At the r2SCAN+rVV10 level, a surface Al atom (bonded to 6 Ru and 3 Al, and to S of the adsorbate; level with the adsorbate-free surface's top heavy atom) beside reacted H2S (split into S (on Al and Ru) and 2 × H (on Ru)) on clean RuAl(110) (θ = 1.00 nm⁻²) (remark: other products may be lower) shows a shortest bond length Al-Ru of 2.53 Å, a longest bond length Al-Ru of 2.69 Å, a shortest bond length Al-Al of 2.89 Å, a longest bond length Al-Al of 3.00 Å and a bond length Al-S (to the adsorbate) of 2.37 Å.